DFT results

We ran r²SCAN+rVV10 on Ge on Se's site in monoclinic As2Se3 [P21/c] (on the 4e site with 2 As neighbours at a mean 2.43 Å) and found that its number of unpaired electrons in the +2 charge state is 0.0, its number of unpaired electrons in the 0 charge state is 0.0, its number of unpaired electrons in the -1 charge state is 1, its number of unpaired electrons in the -2 charge state is 0.0 and its Ge local moment for q = -1 (PAW sphere) is 0.01 μ_B.
We ran RPBE//r²SCAN+rVV10 on the ligand transfer F* + AlCl(CH3)2 → Cl* + AlF(CH3)2, which hands Cl to a top Zn atom (originally bonded to 5 F) on ZnF2 (110) (surface area of 1.65 nm² per cell) (remark: not checked against measurements; the product has a lower form) and found that its ΔEr from isolated reactants to desorbed products is 0.23 eV and its desorption energy of the product molecule is 0.16 eV.
We ran DFT (r2SCAN) on a Ga atom (bonded to 4 O; 3.97 Å from the defect) at an O vacancy holding one H (charge +1; as H on metal; the missing O was bonded to 1 Ga and 2 Zn; nearest metals Ga at 1.8 Å, Zn at 2.1 Å, Zn at 2.8 Å, In at 3.1 Å and Ga at 3.7 Å) in amorphous InGaZnO4 of low density (4.75 g/cm³) (remark: not checked against measurements; a learned potential made the glass; without the cell's charged background, about 0.2 eV higher per unit of positive charge; with the core hole its sign may differ) and found that its initial-state Ga 1s binding energy relative to the average for gallium in the defect-free film is 0.38 eV and its initial-state Ga 1s core-level shift (CLS) from the same atom's binding energy in the pristine structure is 0.17 eV.
When a substitutional boron impurity at the silicon site in zinc blende SiC (net charge -1 e) is calculated with hybrid DFT (HSE06), the d_B–C (4 nearest C) is 1.76 Å and the longitudinal force constant ΦL(B–C) for the 4 C atoms nearest to B is 3.1 eV/Å².
We ran ωB97M-V//ωB97X-D3(BJ) on gaseous Rh(Me-amd)(cod)⁻ (anion of: (1,5-cyclooctadiene)(N,N'-dimethylacetamidinato)rhodium) (remark: the ion is at best metastable) and found that its ground-state multiplicity is 2.
We ran ωB97X-D3(BJ) on gaseous RhH(PF3)4⁻ (doublet, anion of: hydridotetrakis(trifluorophosphine)rhodium) and found that its Hirshfeld atomic charge of Rh is -0.08 e, its Hirshfeld atomic charge of H is -0.11 e, its least positive Hirshfeld charge on one trifluorophosphine ligand is -0.28 e, its most positive Hirshfeld charge on one trifluorophosphine ligand is -0.17 e, its Hirshfeld atomic spin population of rhodium is 0.32 and its Hirshfeld atomic spin population of hydrogen is 0.08.
We ran DFT (PBEsol) on the band of the bend of SiH bonded to Ge and two Si (mixed with the bend of SiH bonded to three Si; 3 modes per cell) at the reacting site before the step SiH2Cl2(g) → SiHCl2* + H* (at two bonded surface atoms (bare Ge and bare Ge)) on otherwise H-terminated Si(110) (in-plane cell area of 1.3 nm²) and found that its intensity-weighted band center in the harmonic approximation is 590 cm⁻¹.
We ran ωB97M-V/SMD//B3LYP-D4 on Si–Si bond cleavage by HF in water at the (100)-like SiHF-Si edge site of the H-terminated Si10 cage cluster (with 3 extra explicit water molecules and 1 M etchant, via an associative route) (remark: this method missed its lab check; the change with temperature is unreliable; B3LYP-D4 and ωB97M-V disagree, so the saddle may be misplaced) and found that its maximum Gibbs energy rise from the reactants or any minimum to a later transition state at 80 °C is 81.4 kJ/mol and its log10 of the pseudo-first-order Eyring rate constant per bond in s⁻¹ at 80 °C and 1 mol/L etchant is 0.8.
When a surface N atom (bonded to 2 Si, and to Ga of the adsorbate; 0.4 Å below the adsorbate-free surface's top heavy atom; one of 3 alike) beside reacted GaMe3 (split into Ga (on N) and 3 × CH3 (on Si)) on beta-Si3N4 (0001) (clean surface) (surface coverage 0.67 nm⁻²) is calculated with r²SCAN+rVV10 (remark: the surface is metastable, as it has a lower form; other products may be lower), the min. N-Si bond distance is 1.73 Å, the max. N-Si bond distance is 1.74 Å and the N(surface)-Ga(adsorbate) bond distance is 1.93 Å.
We ran transition-state theory on RPBE with r²SCAN+rVV10's prefactor on a single Ir adatom on Ir(111) with Sn in a quarter of its top layer (remark: not checked against measurements; the added element's arrangement is assumed; the prefactor is assumed, and may be tenfold off) and found that its exchange rate per path with a surface atom at 25 °C is 210 s⁻¹, its exchange rate per path with a surface atom at 100 °C is 19000 s⁻¹, its exchange rate per path with a surface atom at 250 °C is 3.1e+06 s⁻¹ and its exchange rate per path with a surface atom at 400 °C is 5.2e+07 s⁻¹.
We ran HSE06-D3(BJ)//r²SCAN+rVV10 on the etch step (*O)3Si(CH3) + HF(g) + HF(g) → (*O)3SiF + CH4(g) + HF(g) (HF replacing CH3, with a second HF as the proton's relay) on amorphous SiO2 with 4.1 Si-CH3 per nm² (at the Si that starts bonded to O at 1.61, O at 1.64, O at 1.66 and C at 1.84 Å, whose 1.84 Å bond breaks, 1.45 nm² cell) (remark: r2SCAN+rVV10 missed its lab check on barriers; a higher saddle may lie on the way; may include the release of crowding strain; one patch of a glass that a learned potential made; one site of one small amorphous model) and found that its activation barrier relative to the adsorbed reactants is 2.55 eV, its ETS (relative to separated reactants) is 1.66 eV and its ΔE‡_rev (adsorbed products → TS) is 3.73 eV.
When the reaction MoCp(CO)2(NO)* → MoCp(CO)2* + NO* on Mo(110) is calculated with RPBE//rev-vdW-DF2 (remark: an earlier saddle may be higher; it probably has a faster way to split), the activation barrier relative to the adsorbed reactant is 0.55 eV and the transition-state level on the energy profile, with the gas-phase reactant as zero is -2.95 eV.
When a Zn atom (bonded to 5 O; to 4 O without the defect; 2.43 Å from the defect) at interstitial H (charge -1; as a hydroxyl; nearest metals Zn at 2.2 Å, Zn at 2.3 Å, Zn at 2.4 Å, Zn at 2.6 Å and In at 2.8 Å) in amorphous In-Zn-O with In:Zn = 1:3 is calculated with DFT (r2SCAN) (remark: not checked against measurements; a learned potential made the glass; it may ionize in a larger cell; metals trap two of the electrons, and in HSE06 such forms are almost never as stable as charge +1; without the cell's charged background, about 0.2 eV higher per unit of positive charge; with the core hole its sign may differ), the initial-state Zn 1s binding energy relative to the average for zinc in the defect-free film is -0.35 eV and the initial-state Zn 1s core-level shift (CLS) from the same atom's binding energy in the pristine structure is -0.65 eV.
When (Mg, Hf)-codoped w-Al0.67Sc0.33N with Mg on 8.33% and Hf on 8.33% of cation sites (fully relaxed, single Al24Sc16Hf4Mg4N48 SQS) is calculated with r²SCAN+rVV10, the density is 4.116 g/cm3, the effective polar phonon frequency perpendicular to c is 595 cm⁻¹ and the effective polar phonon frequency along the c axis is 429 cm⁻¹.
When interstitial hydrogen next to a substitutional niobium impurity at the hafnium site in m-HfO2 (defect charge +1, C1 point symmetry) is calculated with DFT (r2SCAN), the bond length r(H–O) in the defect centre is 0.980 Å, the d(H···O) from the defect H to the closest acceptor it faces is 1.924 Å and the total spin moment m_spin is 1 μ_B.
We ran TASK on r²SCAN+rVV10 geometries on the WN/o-Hf0.5Zr0.5O2/WN stack in short circuit ((001)-oriented Pca2_1 film, W-terminated (0001) electrodes) (8-cation-plane slab with ordered cations, WN in the NiAs structure epitaxially strained to the slab, atomically abrupt contacts, no domain walls, zero of polarization at cubic fluorite) (remark: the same calculation in HSE06 missed its lab check; the electrode is strained by up to 7.2%) and found that its electron Schottky barrier height with polarization pointing away from the interface is 2.53 eV, its φBn at the interface where P points from the film into the electrode is 2.48 eV, its hole barrier height for polarization directed away from the interface is 2.83 eV and its Φp (P pointing toward the interface) is 2.88 eV.
We ran r²SCAN+rVV10 on the reaction Si-N + H2O → Si-OH + H-N of one molecule with one Si-N bond in hydrogenated silicon nitride glass (SiN:H, H atomic fraction 20%) represented by Si44N62H26 (for one 1.74 Å bond chosen for a low-energy transition state, attacked Si bonded to 4 N, leaving N bonded to 1 H and 2 Si at 115° and 124° to that bond) (remark: the glass is a bond-switching model; the attacked bond doesn't fully break) and found that its ΔZPE‡ relative to the separated gas molecule and glass host is 0.02 eV and its ZPE correction to ΔE_rxn (relative to the separated gas molecule and glass) is 0.16 eV.
When the reaction Si-H + H2 → Si-H + H2 of one molecule with one Si-H bond in Si36N22C28H54 model of a-SiCN:H at 39 at% H (at one 1.46 Å Si–H bond selected for a low product energy, attacked Si coordinated by 1 H and 3 N, leaving H by 1 Si) is calculated with PBE0-D3(BJ) on r²SCAN+rVV10 geometries (remark: the same calculation in r2SCAN+rVV10 missed its lab check on reaction energies; the glass is a bond-switching model; an exchange, so it measures only a rearrangement of the glass), the final-state energy relative to the free reactant molecule and pristine glass (by-product in the gas phase, negative if exoergic) is -0.38 eV.
We ran HSE06-D3//r²SCAN+rVV10 on TiCl4 adsorbed on hydroxylated wurtzite ZnO(0001), with 5.6 bridging OH per nm² (coverage 0.92 per nm², intact) (remark: not checked against measurements; the slab has an unscreened polarization field; a bond of the surface opens) and found that its energy of adsorption, negative when adsorption is favorable is -4.14 eV.
We ran r²SCAN with HSE06 band edges on interstitial palladium in cubic Y2O3 (remark: a lower state may be missing; less sure for a partly filled d or f shell; a charge may not be stable; the carriers may be the host's own; the host's gap may be too narrow) and found that its (−2/−3) charge transition level above the VBM is 5.57 eV and its (−2/−3) charge transition level below the CBM is 0.08 eV.
We ran DD-PBE0 on HSE06 geometries on Sb on Zr's site in monoclinic ZrO2 [P21/c] (charge 0, spin 1/2, about C1 symmetry, nucleus: O with 3 Zr at 2.11 to 2.22 Å, 2.55 Å from the atom with the most spin) (remark: this charge is never the stable one) and found that its ¹⁷O Fermi contact term is -18.1 MHz, its ¹⁷O anisotropic HFCC A_aniso (A∥ = A_iso + 2A_aniso) is -6.38 MHz and its net unpaired spin inside the atomic Voronoi polyhedron is 0.045 electrons.
When a C atom (bonded to H and 2 C; one of 3 alike) of gaseous tris(acetylacetonato)aluminium (Al(acac)3) (molecule in isolation) is calculated with RPBE ΔSCF on r²SCAN+rVV10 geometries (remark: its lab check passed, but lacked some of these elements), the carbon 1s ionisation energy referred to the vacuum level and calibrated against one measured line is 289.25 eV and the C 1s binding energy shift relative to C bonded to 4 H in gas-phase CH4 is -1.59 eV.
When a perovskite (BaTiO3)_8 cell with 1 Ba missing and Ta occupying 2 of the Ti positions (T = 0 K, single domain, strain fixed at the zero-stress geometry, most favorable configuration found, SG Cm, pseudocubic a ≤ b ≤ c) is calculated with r²SCAN+rVV10 with PBEsol's Born charges and ε∞ (remark: this method missed its lab check; the cell is polar, so this may be a frozen ferroelectric's response), the large-signal permittivity along b over ±1 MV/cm is 98.4, the induced polarisation along the b axis at 1 MV/cm, in the stiffer sense is 6.37 μC/cm², the volumetric capacitive energy density at 1 MV cm⁻¹ along b, for the field sign giving the smaller induced polarization is 2.78 J/cm³, the induced polarization along b at 1 MV/cm for the field polarity with the larger response is 10.88 μC/cm² and the stored energy density at 1 MV/cm along the b axis for the softer field polarity is 5.28 J/cm³.
We ran DFT (PBEsol) on the Al vacancy on Al-terminated θ-CuAl2(211) (bulk-truncated surface, most stable termination) (remark: the same calculation in r2SCAN missed its lab check on pure metals' adatoms; this ideal face wouldn't be stable in equilibrium) and found that its migration barrier along [-111] is 0.46 eV, its Q∥ (E_f + Em) for diffusion parallel to [-111], stoichiometric crystal at 300 °C is 0.88 eV, its barrier height for migration crosswise to [-111] is 0.66 eV and its Q⊥ (E_f + Em) for diffusion perpendicular to [-111], stoichiometric crystal at 300 °C is 1.08 eV.
We ran r²SCAN on HSE06 geometries on an indium vacancy next to a substitutional zinc impurity at the indium site in c-In2O3 (charge -1, spin 1/2, on the In site with 6 O at a mean 2.18 Å and the In site with 6 O at a mean 2.19 Å, about C1 symmetry, nucleus: Zn with 5 O at 2.04 to 2.17 Å, part of the defect, 2.73 Å from the atom with the most spin) (remark: the isotropic part lacks core polarization) and found that its isotropic hyperfine coupling constant of ⁶⁷Zn is -2.49 MHz and its axial hyperfine parameter b(⁶⁷Zn) (where A∥ = a + 2b) is 0.37 MHz.
When cubic rocksalt (B1) GaN with zinc and silicon substituting 16.7% and 16.7% of the cations, respectively (fully relaxed, single Ga32Zn8Si8N48 SQS) is calculated with DFT (PBEsol) (remark: the same calculation in r2SCAN+rVV10 missed its lab check), the relative energy (wurtzite phase = 0) is 766.2 meV per formula unit.
When Al* on Al-terminated RuAl(100) (in-plane cell area 1.07 nm²) is calculated with optB88-vdW//rev-vdW-DF2 (remark: not checked against measurements; lies above a mixture of thinner and denser layers in rev-vdW-DF2), the adlayer formation energy per adsorbate at 3.7/nm², with bulk Al as the reference state is 0.16 eV, the adlayer formation energy per adsorbate at 5.6/nm², with bulk Al as the reference state is 0.11 eV, the adlayer formation energy per adsorbate at 7.4/nm², with bulk Al as the reference state is 0.08 eV, the adlayer formation energy per adsorbate at 9.3/nm², with bulk Al as the reference state is 0.07 eV and the adlayer formation energy per adsorbate at 11.2/nm², with bulk Al as the reference state is 0.05 eV.
When P adatom on free-standing monolayer h-BN is calculated with rev-vdW-DF2 (remark: the conduction band edge is a weakly bound state; such values missed their lab check), the (+1/0) charge transition level below the CBM is 4.14 eV and the (0/−1) charge transition level below the CBM is 1.38 eV.
We ran scalar-relativistic r²SCAN on a pair of neutral Cr atoms in vacuum (spin treatment: unrestricted, state: lowest found) and found that its ⟨S²⟩ at 1.1 Å is 0.00, its ⟨S²⟩ at 1.2 Å is 0.18, its ⟨S²⟩ at 1.3 Å is 0.19, its ⟨S²⟩ at 1.4 Å is 0.39, its ⟨S²⟩ at 1.5 Å is 1.29 and its ⟨S²⟩ at 1.6 Å is 2.04.
We ran PBEsol + defect scattering theory on interstitial nitrogen in Al3Zr4 [P6/mmm, no. 191] (remark: not checked against measurements) and found that its average residual resistivity per at.% over crystal directions, dilute limit is 29.6 μΩ cm per at.%.
We ran DFT (r2SCAN) on a freestanding [110]-oriented nanowire, 1.09 nm in diameter, of Ta [Im-3m, no. 229] (24 atoms/cell) (remark: magnetic here, unlike the bulk, perhaps spuriously) and found that its average bond length change upon relaxation from the ideal cut is -2.8 % and its maximum internuclear distance across the wire is 9.6 Å.
When Ti at the Σ9 (111)/(-1-15) asymmetric [1-10] tilt boundary of an fcc Cu bicrystal (on a Cu site at a distance of 1.4 Å from the grain boundary plane, 1 solute atom per 1.00 nm² of boundary) is calculated with DFT (r2SCAN) (remark: this method missed its lab check), the energy change on moving the solute from a substitutional site in bulk Cu to the segregation site is -0.21 eV.